| Crystal | Symmetry | Functional | Remark | Result |
|---|---|---|---|---|
| Sc₆RuSb₂ | #189 | DFT (r2SCAN) | metallic, and in good metals electrons carry most of the heat | Pugh's ductility index (B/G) 1.92; longitudinal speed of sound 5.20 km s⁻¹; transverse sound velocity 2.89 km s⁻¹; Debye velocity 3.21 km s⁻¹; characteristic Debye temperature Θ 340 K; minimum lattice thermal conductivity 0.77 W m⁻¹ K⁻¹ |
| CaCoF₅ | #15 | hybrid DFT (HSE06) | - | theoretical band gap 4.4 eV |
| LaY5Mg4 | P4/mmm | DFT (r2SCAN) | metallic, and in good metals electrons carry most of the heat | Pugh's ductility index (B/G) 1.82; longitudinal speed of sound 4.14 km s⁻¹; transverse sound velocity 2.33 km s⁻¹; Debye velocity 2.60 km s⁻¹; characteristic Debye temperature Θ 251 K; minimum lattice thermal conductivity 0.52 W m⁻¹ K⁻¹ |
| aluminate sodalite Cd₄Al₆O₁₂S | - | DFT (r2SCAN) | - | density-of-states mass of conduction electrons 0.40 m₀; effective density of states in the conduction band at 300 K 6.3e+18 cm^-3; splitting between the lowest and second-lowest conduction bands 2.87 eV; effective mass (holes) 17 m₀; effective hole mass for density of states calculations 29 m₀; effective valence band density of states (300 K) 3.9e+21 cm^-3 |
| Ag2ZnGeS4 | Pmn21 | r2SCAN+SOC | - | spin splitting ΔE_VB 3 meV; energy separation of the spin-split conduction bands 0.00 meV; linear spin-splitting coefficient of the conduction band 0.05 eV Å |
| U4Pt11Ga20 | C2/m | DFT (r2SCAN) | - | ΔE_f -0.7 eV/atom |
| Ca₃CuAl₃Si₂ | #189 | DFT (r2SCAN) | - | bandwidth of hyperbolic dispersion 0.00 eV; mean imaginary dielectric constant ε₂ due to interband transitions at wavelengths of 800 to 2500 nm 26 |
| V₂Mn₃Ga₃ | #71 | r2SCAN+SOC | - | m_orb(V) for M ∥ a -0.019 μ_B; orbital moment μ_L of V for b-axis magnetisation -0.020 μ_B |